Computed values

Formula	Case	Functional	Remark	A_iso(91Zr) of the atom with the highest spin population, q = +1 [MHz]
O vacancy near the amorphous ZrO2/amorphous Al2O3 interface	a-Al2O3 side, 0.1 Å from interface 1, local coordination 1 Al + 2 Zr	HSE06	one site in one model; the defect moves or rebonds away from this site; this method missed its lab check	-53.0